## hexagonal Ni₂SbTe [P6̄m2]
r2SCAN, quasi-harmonic to first order results
r²SCAN orientation-averaged coefficient of linear thermal expansion at 300 K: 14.55 ppm/°C
αV BT (300 K, r²SCAN): 4.81 MPa/K
r2SCAN a-axis CTE at 300 K: 14.3 ppm/°C
r2SCAN b-axis CTE at 300 K: 14.3 ppm/°C
r²SCAN linear thermal expansion coefficient αc at 300 K: 15.0 ppm/°C

## trigonal BiSb₂Se₃ [P3̄m1]
r2SCAN+rVV10 results
remark: only rough, in a semimetal
Ep,mid/Ep,max of the three principal plasma energies: 1